First-principles data

chalcopyrite LiInSe2 (I-42d) by DFT-PBE => volume 27.2 Å3/atom
Co1 Ge1 (Pm-3m) by PET-OMat-S (machine-learned potential) => volume 12.5 Å3/atom